1. ordered Mg0.25Zn0.75Ag (space group #25): r²SCAN unscreened free-electron (Drude) plasma energy 7.86 eV, minimum unscreened plasma energy over polarizations 7.45 eV, lowest plasmon energy 8.93 eV, Q_LSP (−ε′/ε″) at 633 nm 1.0, solar absorptance of an opaque sample 22 %, T_lum (film thickness 10 nm) 28 %